DFT results

crystal, space group, system, theory, remark, result
"Ru/Si-terminated CsCl-type RuSi(110) precovered with 14.4 Si per nm², with SiHCl2 adsorbed", -, 0.97 nm² cell, rev-vdW-DF2, this method missed its lab check on clean surfaces, "ΔE_form with HCl, SiH4 and H2 gases as the energy reference -2.18 eV; change in E_ads with respect to the pristine surface (positive = less strongly bound) 0.92 eV"
the gas-phase protolysis SiH2I2 + (CH3)3CNH2 → SiHI2NHC(CH3)3 + H2, -, -, ωB97M-V//ωB97X-D3(BJ), -, enthalpy change of the reaction at 298 K -61.9 kJ mol⁻¹; Gibbs free energy of the products relative to the reactants at 100 °C and 1 bar -40.7 kJ mol⁻¹; Gibbs free energy of the products relative to the reactants at 200 °C and 1 bar -34.6 kJ mol⁻¹; Gibbs free energy of the products relative to the reactants at 300 °C and 1 bar -28.7 kJ mol⁻¹; Gibbs free energy of the products relative to the reactants at 400 °C and 1 bar -23.0 kJ mol⁻¹
InGaZnO4, P2/m, "W on In's site next to a vacancy of Zn, Ga and Zn ordered in rows, charge 0, spin 1/2, on the In site with 6 O at a mean 2.19 Å, about C1 symmetry, nucleus: In with 6 O at 2.15 to 2.22 Å, 3.32 Å from the atom with the most spin", hybrid DFT (HSE06), "sensitive to the k-mesh; rough, as it's sensitive to the k-mesh; the isotropic part lacks core polarization", smallest-magnitude principal value of the ¹¹⁵In hyperfine tensor 190 MHz; intermediate-magnitude principal value of the ¹¹⁵In hyperfine tensor 191 MHz; A(¹¹⁵In) principal value (largest in magnitude) 199 MHz
bare Ir(111), -, "band of the rock of NH2 bonded to two Ir (2 modes per cell) at the reacting site after the step N2H4 → NH2* + NH2* (N2H4 dissociates at its N-N bond), 1.0 nm² cell", r²SCAN+rVV10, such values missed their lab check in r2SCAN+rVV10; the product may have lower forms, intensity-weighted mean harmonic frequency 739 cm^-1; harmonic wavenumber ν̃ of the deuterated analogue (D instead of H) 554 cm^-1